First-principles data

MgRu2O6 (space group P321), (10-10) surface, O-terminated, with 2 O and MgRu beneath; DFT (r2SCAN); E_vac − EF 5.87 eV